Computed values

YNiSi (space group I4$_{1}$md, no. 109), Co$_{Ni}$, 1 in 10 by DFT (r2SCAN) => substitutional energy 0.72 eV